At the r2SCAN level, Hf3ZrC2N2 (space group P4mm, tetragonal) shows a phonon contribution to the basal-plane electrical resistivity at 300 K of 10.57 uOhm cm, a phonon-limited electrical resistivity ρ_c at 300 K of 33.45 uOhm cm, an electron-phonon coupling constant λ of 0.385 and an electron mean free path at 300 K of 11.66 nm. At the r2SCAN level, La2PTe (space group P4/mmm, tetragonal) (with the lattice vectors of La2AsTe) shows a phonon contribution to the basal-plane electrical resistivity at 300 K of 24.96 uOhm cm, a phonon-limited electrical resistivity ρ_c at 300 K of 30.50 uOhm cm, an electron-phonon coupling constant λ of 0.300 and an electron mean free path at 300 K of 8.380 nm. According to r2SCAN, MgScTi (space group P3m1, trigonal) (remark: doubtful) has a phonon contribution to the basal-plane electrical resistivity at 300 K of 112.0 uOhm cm, a phonon-limited electrical resistivity ρ_c at 300 K of 350.6 uOhm cm, an electron-phonon coupling constant λ of 0.506 and an electron mean free path at 300 K of 1.959 nm. At the r2SCAN level, SrMgPd2Zn (space group I-4m2, tetragonal) shows a phonon contribution to the basal-plane electrical resistivity at 300 K of 8.659 uOhm cm, a phonon-limited electrical resistivity ρ_c at 300 K of 12.11 uOhm cm, an electron-phonon coupling constant λ of 0.201 and an electron mean free path at 300 K of 18.09 nm. At the r2SCAN level, HfVInN (space group P-3m1, trigonal) (with the lattice vectors of HfTiInN) shows a phonon contribution to the basal-plane electrical resistivity at 300 K of 50.98 uOhm cm, a phonon-limited electrical resistivity ρ_c at 300 K of 187.7 uOhm cm, an electron-phonon coupling constant λ of 0.628 and an electron mean free path at 300 K of 3.931 nm. At the r2SCAN level, Hf3TiN4 (space group P4/mmm, tetragonal) shows a phonon contribution to the basal-plane electrical resistivity at 300 K of 25.07 uOhm cm, a phonon-limited electrical resistivity ρ_c at 300 K of 27.64 uOhm cm, an electron-phonon coupling constant λ of 1.200 and an electron mean free path at 300 K of 3.257 nm. At the r2SCAN level, Mg2Y (space group I4/mmm, tetragonal) shows a phonon contribution to the basal-plane electrical resistivity at 300 K of 15.20 uOhm cm, a phonon-limited electrical resistivity ρ_c at 300 K of 22.36 uOhm cm, an electron-phonon coupling constant λ of 0.340 and an electron mean free path at 300 K of 8.550 nm. According to PBEsol, Ca4GaP (space group P4/mmm, tetragonal) (remark: doubtful) has a phonon contribution to the basal-plane electrical resistivity at 300 K of 102.2 uOhm cm, a phonon-limited electrical resistivity ρ_c at 300 K of 109.9 uOhm cm, an electron-phonon coupling constant λ of 0.233 and an electron mean free path at 300 K of 6.216 nm. At the r2SCAN level, Ta4ON (space group I-4m2, tetragonal) shows a phonon contribution to the basal-plane electrical resistivity at 300 K of 21.59 uOhm cm, a phonon-limited electrical resistivity ρ_c at 300 K of 28.03 uOhm cm, an electron-phonon coupling constant λ of 0.534 and an electron mean free path at 300 K of 5.911 nm. According to r2SCAN, Y3RuAu2 (space group P4/mmm, tetragonal) has a phonon contribution to the basal-plane electrical resistivity at 300 K of 19.00 uOhm cm, a phonon-limited electrical resistivity ρ_c at 300 K of 15.64 uOhm cm, an electron-phonon coupling constant λ of 0.354 and an electron mean free path at 300 K of 7.625 nm. At the r2SCAN level, Hf2ZrTaN4 (space group P3m1) shows a phonon contribution to the basal-plane electrical resistivity at 300 K of 112.5 uOhm cm, a phonon-limited electrical resistivity ρ_c at 300 K of 17.42 uOhm cm, an electron-phonon coupling constant λ of 0.583 and an electron mean free path at 300 K of 4.634 nm. At the r2SCAN level, Rh2PdGa (space group I4/mmm, tetragonal) shows a phonon contribution to the basal-plane electrical resistivity at 300 K of 50.93 uOhm cm, a phonon-limited electrical resistivity ρ_c at 300 K of 58.31 uOhm cm, an electron-phonon coupling constant λ of 0.846 and an electron mean free path at 300 K of 2.428 nm.